Computed values

* Ag$_{2}$HgSnSe$_{4}$ (#121): DFT-PBEsol ρ$_{calc}$ 6.447 g cm⁻³, mean nearest-neighbor separation 2.595 Å, a-axis lattice constant 6.014 Å, lattice parameter c 12.12 Å, mean distance between the silver site and the 4 closest atoms 2.591 Å; vs measured: Ag2HgSnSe4 (orthorhombic, Pmn21): density = 6.523 g/cm³ (calculated from X-ray data)
* TaTiCo$_{6}$Al$_{4}$ (#25): DFT-PBE a-axis lattice constant 2.948 Å, b 5.820 Å, lattice parameter c 8.739 Å, ρ$_{calc}$ 7.645 g cm⁻³, mean nearest-neighbor separation 2.521 Å
* Ta$_{2}$MoIn (#225): PET-OMat-S (machine-learned potential) E$_{f}$ 0.3 eV/atom
* Sr$_{2}$TiRuO$_{6}$ (#87), (110)-plane biaxial strain: -2%: DFT-PBE lattice parameter c 7.730 Å, ρ$_{calc}$ 5.855 g cm⁻³, mean nearest-neighbor separation 2.091 Å, minimum first-shell coordination distance d$_{min}$ of O 1.916 Å, longest O–X distance (X = first-shell neighbor) 2.001 Å, out-of-plane strain normal to (110) 1.404 %